compound	space group	system	method	remark	result	experimental value
reaction cyclo[C(CH)CCCHCH]* → CHCCHCHCC* on Al-terminated D023-ZrAl3(110)	-	-	r2SCAN+rVV10//rev-vdW-DF2	the same calculation in rev-vdW-DF2 missed its lab check	intrinsic activation energy of the surface step, from the adsorbed reactant 1.70 eV	-
2H-MoS2	P63/mmc	complex of C on the S site and Ti on the Mo site, 2H polytype, at the measured lattice, charge 0, Cs symmetry, local vibrational mode: the highest of 3	RPBE	-	harmonic frequency 653 cm⁻¹	-
gas-phase dissociation Nb(O)H(OiPr)2⁺ (rearranged) → NbO(OiPr)2⁺ + H	-	-	ωB97M-V//ωB97X-D3(BJ)	not checked against measurements	dissociation energy D_0 3.05 eV	-
Cu substituting for Mo at the coincidence interface of tetragonal MoSi2(110) with O-terminated α-quartz SiO2(0001)	-	1 solute per 1.59 nm², 9:7 surface unit cell match, twist angle 19°, SiO2 strain 4.4% and 4%	r2SCAN	this method missed its lab check; an idealized interface, with no sites tried inside the SiO2; the partner has distorted; the conductor would break within itself first; the fracture surfaces are metastable; the bare oxygen-rich face may have a lower form	Rice-Wang embrittlement energy per solute atom, signed negative for embrittlers and positive for cohesion enhancers, solute ending up on the MoSi2 fracture surface -0.87 eV; solute-induced change in the work of separation per unit area, with the solute left on the MoSi2 fracture surface -0.09 J/m2	-
tetragonal HfSiO4	I41/amd	complex of N on the O site and antisite Si on the Hf sublattice, energetically preferred configuration in each charge state	DD-r2SCAN	not checked against measurements	lowest principal elastic dipole moment at charge +1 and E_F = E_v (positive sign: defect expands the lattice) -21.4 eV; elastic dipole P_mid (intermediate eigenvalue, positive for outward expansion of the crystal), charge +1, E_F = VBM -16.9 eV; most positive principal value of the elastic dipole tensor for charge state +1, Fermi level pinned at the VBM (positive for an expansive defect) -1.3 eV	-
second intermediate in the aqueous cleavage of the Ge-O bond of Ge(OH)F2-OSiH3 (a cluster model of SiGe's oxide) by acid hydrolysis with H3O⁺	-	3 further explicit waters, etchant at 1 mol/L, associative path; at this point: adduct	ωB97M-V/SMD//B3LYP-D4	-	Ge–O(leaving group) Wiberg bond index 0.73; partial charge on the central Ge from IAO population analysis 1.83 e; IAO charge on the leaving O -0.98 e	-
polar orthorhombic (Pca21) Hf0.5Zr0.5O2 with La on 6.25% of the cation sites and Cl on 3.12% of the anion sites	-	stress-free, one quasi-random Hf15Zr15La2O62Cl2 cell	HSE06	not checked against measurements	calculated bandgap (counting any defect levels) 5.4 eV	-
hexagonal Ta2AlC	P63/mmc	Pd on the Al site	RPBE on r2SCAN geometries	not checked against measurements	solution energy of Pd relative to bulk Pd and bulk Al 0.10 eV	-
bare (100)-oriented germanium surface with asymmetric dimers in a primitive (2×2) pattern	-	C atom (bonded to 2 C and O) of intact adsorbed hexafluoroacetylacetone (enol), adsorbed at a surface density of 0.78 × 10¹⁴ per cm²	HSE06 ΔSCF on r2SCAN+rVV10 geometries	its lab check passed, but had no case like this; less sure, as electrons probably drifted into a level that the hole pulls down	C 1s core ionization energy (relative to the vacuum level of the surface with no adsorbate, calibrated using one experimental peak) 291.00 eV	-
the gas-phase dissociative electron attachment e⁻ + Nb(O)HEt2 → Nb(O)HEt⁻ (rearranged) + C2H5	-	-	CCSD(T)//ωB97X-D3(BJ)	not checked against measurements; some of this molecule's thresholds have a large triples correction	thermochemical threshold at 0 K 1.90 eV	-
bare rutile TiO2(110)	-	ordered monolayer of the sulfonic acid C8H18O3S (R-SO3H → RSO3* + H*, R = octyl, H* on a surface anion), 2.61 molecules per nm², 1 per cell	rev-vdW-DF2	this kind of calculation missed its lab check; sensitive to the slab's thickness; such tilts were far too large	cant angle of the chains from the surface normal 61 °	-
θ-Al2O3	C2/m	Mg on Al's site, on the Al site with 6 O neighbours at a mean 1.93 Å, net spin 1 μB at charge 0 and 0 μB at charge -1	r2SCAN	depends on the cell's size; this method missed its lab check	acceptor ionization energy (0/-1) 0.24 eV; (0/-1) thermodynamic transition level below the conduction band edge 5.33 eV	Al2O3 (sapphire, R-3c): defect level above the valence band 0.7 eV (single crystal, for Mg, 220 to 300 K, acceptor, thermal energy to free trapped hole, compensated crystals after UV excitation, thermal recombination kinetics)
bare Pd(111)	-	ordered monolayer of the thiol C10H5F17S (R-SH → RS* + ½ H2, R = 1H,1H,2H,2H-perfluorodecyl), 3.81 molecules per nm², 1 per cell	rev-vdW-DF2	r2SCAN+rVV10's magnetism here may be an artefact	total number of gauche linkages in the tails 0 per cell; average number of molecule–surface bonds 3 per molecule; mean bonding distance between sulfur in the molecule and palladium in the surface 2.43 Å	-
amorphous GaZnO_x (Ga/Zn = 5/1)	-	O atom (neighbours Ga at 1.91 Å (which has 5 O), Zn at 1.92 Å (5 O), Ga at 2.07 Å (5 O), Zn at 2.13 Å (5 O); 3.68 Å from the defect) at an O vacancy (charge 0; the missing O was bonded to 3 Ga; nearest metals Ga at 1.6 Å, Ga at 1.7 Å, Ga at 2.1 Å, Zn at 2.8 Å and Ga at 3.0 Å), spectral broadening 1 eV, measured ZnO peak used as the energy calibration standard	LAK with a full core hole on r2SCAN geometries	not checked against measurements; a learned potential made the glass	O K-edge XAS peak cross-section (1st of 4 peaks) 0.63 Mb; O K-edge XAS intensity at the top of peak 2 of 4 (as a cross section) 0.62 Mb; O K-edge XAS peak height (absolute cross section, 3rd of 4 peaks) 0.88 Mb; oxygen K-edge X-ray absorption cross section at peak 4 of 4 0.95 Mb	-
reaction CoCp2* → Co(cyclo[CCHCHCHCH])(Cp)* + H* on Co/Si-terminated CoSi(100) precovered with 14.1 Si per nm²	-	slab area 1.56 × 10⁻¹⁴ cm² per cell	harmonic transition-state theory on r2SCAN+rVV10//rev-vdW-DF2	the same calculation in rev-vdW-DF2 missed its lab check on clean surfaces' barriers; the slab's lower magnetic state isn't used; may be too fast, as any rise to the separated fragments isn't counted	log10 k_fwd (s⁻¹) at 200 °C 6.0; log10 k_fwd (s⁻¹) at 300 °C 7.2; log10 k_fwd (s⁻¹) at 400 °C 8.0; log10 of the reaction probability per incident gas molecule at 300 °C -2.5	-
In-Ga-Zn oxide (amorphous, 4:1:1 metal atomic ratio)	-	Zn atom (bonded to 4 O; 2.12 Å from the defect) at an O vacancy holding one H (charge +1; as H on metal; the missing O was bonded to 2 In, 1 Ga and 1 Zn; nearest metals Ga at 1.6 Å, Zn at 2.1 Å, In at 2.4 Å, In at 2.5 Å and Ga at 3.2 Å)	r2SCAN	such values missed their lab check; a learned potential made the glass	C_Q (e²qQ/h) of ⁶⁷Zn -29.5 MHz; EFG asymmetry parameter η 0.89	-
Mo/o-Hf0.5Zr0.5O2/Mo stack in short circuit ((001)-oriented Pca2_1 film, (110)-oriented metal)	-	8 cation planes, ordered alloy film, bcc Mo strained in-plane to the film, monodomain with abrupt interfaces, P from cubic fluorite, top electrode's first atomic layer swapped entirely for Ru, down-polarized (away from the top interface)	r2SCAN+rVV10	not checked against measurements	out-of-plane polarisation at the film centre normalised to the bulk value 93 %	-
adsorbed Ru(acac)2(CO)2 → adsorbed Ru(acac)(CO)2 + adsorbed acac on Ru(0001) pre-covered by NH at 3.8 nm⁻²	-	1.59 nm² cell, acac: acetylacetonate	harmonic transition-state theory on rev-vdW-DF2	this method missed its lab check on clean surfaces' barriers; any barrier to entering the layer is left out; DFT didn't follow the whole path; may be too fast, as any rise to the separated fragments isn't counted	log10 of the reactive sticking probability at 300 °C, assuming no blocking by the layer 0.0	-
Si–C bond cleavage in the SiC or SiCO cluster model SiF3-CH2SiH3 by NH2O⁻ in aqueous solution	-	plus 3 explicit H2O, etchant conc. 1 M, proceeding associatively	ωB97M-V/SMD//B3LYP-D4	this method missed its lab check	activation free energy at 25 °C (largest rise from the reactants or any earlier minimum, on or off the pathway) 127.6 kJ/mol; log10(k_Eyring/s⁻¹) per bond at 25 °C with 1 mol/L etchant -9.6; log k_2 (Eyring, per bond, k_2 in M⁻¹ s⁻¹, 25 °C, infinite dilution) 2.6	-
cubic Y2O3	-	O-vacancy-assisted migration of O-site Cl, path: the lowest for long-range travel, charge +1	r2SCAN	a change of spin could lower the barrier; a rival form or path lies close; not checked against measurements	energy barrier to migration with the cell volume changed hydrostatically by -1.5% 2.101 eV; energy barrier to migration with the cell volume changed hydrostatically by +1.5% 2.061 eV; E_m at -2% biaxial (001) in-plane strain, most favourable orientation 2.035 eV; E_m at +2% biaxial (001) in-plane strain, most favourable orientation 1.947 eV; lowest migration barrier over all orientations with uniaxial stress along [110] giving -1% strain 2.055 eV; lowest migration barrier over all orientations with uniaxial stress along [110] giving +1% strain 2.067 eV	-
GaN	-	complex of Fe on the Ga site and Sn on the Ga site, charge 0, spin 2, about Cs symmetry, nucleus: Ga with 4 N at 1.91 to 1.98 Å, 3.27 Å from the atom with the most spin, mean of 2 alike	PBEsol on HSE06 geometries	the isotropic part lacks core polarization	⁶⁹Ga isotropic hyperfine coupling 8.07 MHz; Ga-69 dipolar hyperfine constant A_dip (A∥ = A_iso + 2A_dip) 0.75 MHz	-
gas-phase reaction of Sb(N(CH3)2)3 with atomic hydrogen to form Sb(CH3NCH2)(N(CH3)2)2 and H2	-	-	transition-state theory with Eckart tunneling on PW6B95-D3(BJ)//ωB97X-D3(BJ)	-	log10 of the high-pressure-limit rate constant (cm³ molecule⁻¹ s⁻¹) at 100 °C -10.7; log10 of the high-pressure-limit rate constant (cm³ molecule⁻¹ s⁻¹) at 200 °C -10.7; log10 of the high-pressure-limit rate constant (cm³ molecule⁻¹ s⁻¹) at 300 °C -10.6; log10 of the high-pressure-limit rate constant (cm³ molecule⁻¹ s⁻¹) at 400 °C -10.5	-
OH adsorbed on Mo(110) precovered with 1.1 PhMe per nm²	-	slab area 1.75 × 10⁻¹⁴ cm² per cell	RPBE//rev-vdW-DF2	the same calculation in rev-vdW-DF2 missed its lab check on clean surfaces; the clean surface's cell may differ in width	adsorption energy difference from the bare surface (positive if weaker) 0.06 eV	-
AlN	-	Na on the Al site, charge +1, spin 3/2, about C3v symmetry, nucleus: Al with 4 N at 1.87 to 1.91 Å, 1.91 Å from the atom with the most spin, mean of 3 alike	HSE06	-	²⁷Al quadrupolar coupling constant 6.04 MHz; EFG asymmetry parameter η 0.42; spin-up minus spin-down electron count in the atom's Voronoi cell 0.001 electrons; s-orbital spin population in the atom's PAW sphere -0.003 electrons; site-projected net spin of p character (PAW sphere) -0.004 electrons; integrated d spin density inside the atomic PAW sphere 0.004 electrons	-
hydroxylated bixbyite In2O3(111), with 3.4 bridging OH per nm²	-	band of the Hf-O stretch of O bonded to Hf and three In (mixed with the symmetric In-O stretch of O bonded to Hf and three In; one mode per cell) at the reacting site after the step O-H* + HfCl4 → O-HfCl3* + HCl, 1.8 nm² cell	r2SCAN+rVV10	the product may have lower forms	mean length of the bonds involved in the stretch 1.939 Å; longitudinal interatomic force constant (Cartesian IFC) of the bond 19.2 eV/Å²; weight of the assigned motion in the band 49 %	-
WOF* → WF* + O* on Si-terminated tetragonal WSi2(112) with 9.6 O/nm² preadsorbed	-	slab area 1.24 × 10⁻¹⁴ cm² per cell	rev-vdW-DF2	this method missed its lab check on clean surfaces' barriers; the surface itself rearranges; the layer rearranges into a higher form than its reference, and a lower one may exist; the layer has a lower arrangement that the search missed; the barrier may be too high, as the path starts above the reactants' lowest state; the saddle has no imaginary mode on a rigid slab; the search may have missed a lower arrangement of the layer; may include a further rebuilding of the surface; the barrier may be too low, as DFT didn't follow the whole path	intrinsic activation energy of the surface step, from the adsorbed reactant 2.02 eV	-
a free-standing (110) film of 6 cation layers cut from tetragonal (P42/nmc) Hf0.5Zr0.5O2	-	indexed on a 3.6 × 3.6 × 5.2 Å cell, Hf and Zr in alternate planes, at -1.5% biaxial strain, bare	r2SCAN+rVV10	not checked against measurements; it may have no barrier to the lower form; only metastable	E_rel with respect to the lowest minimum located for this film 148 meV per cation	-
gas-phase dissociative electron attachment e⁻ + Hf(NMe2)3(NSi2H6) → Hf(NMe2)3⁻ + NSi2H6	-	-	B2GP-PLYP-D3(BJ)//ωB97X-D3(BJ)	not checked against measurements	thermochemical threshold at 0 K 5.14 eV	-
cubic Nb3Al	Pm-3n	atomic site-swapping disorder, long-range order parameter S = 0.75, with 1 fully ordered and 0 fully disordered, static lattice, directionally averaged	r2SCAN + Kubo-Greenwood on PBEsol geometries	not checked against measurements	electrical resistivity in the T → 0 limit 85.0 μΩ cm	-
vapor-phase ligand metathesis of ReCl5 with AlH(CH3)2 giving ReHCl4 and Al(CH3)2Cl	-	-	ωB97X-D3(BJ)	-	d(Re-Cl) for the reacting bond of reactant 1 2.29 Å; Mayer bond order of the first reactant's reacting rhenium–chlorine bond 1.04; Re Hirshfeld charge (first reactant) 0.46 e; r(Al-H) for the reacting bond of reactant 2 1.59 Å; Mayer bond order of the reacting Al-H bond in the second reactant 0.94; charge on the aluminum centre in the second reactant by Hirshfeld partitioning 0.55 e	-
atomic N on the Sc-terminated ScSi(010) surface	-	axes c < a < b, 1.7 N atoms/nm², most stable site	rev-vdW-DF2	run without spin, though it may be magnetic	maximum displacement of the host atoms 0.16 Å; host-lattice distortion energy E_dist 0.27 eV	-
oxygen ingress at the Si/Ti-terminated (0001) face of Ti5Si3	-	weakest-bound O_ads of 5 per cell (10.4 atoms nm⁻²), starting in the first 2.15 Å below the surface and ending 2.15–4.3 Å below it, both at minimum-energy sites, coadsorbates staying on the surface	rev-vdW-DF2 + harmonic transition-state theory	not checked against measurements	log₁₀ k (T = 200 °C, k in s⁻¹) -11.2; log₁₀ k (T = 300 °C, k in s⁻¹) -7.0; log₁₀ k (T = 400 °C, k in s⁻¹) -4.1	-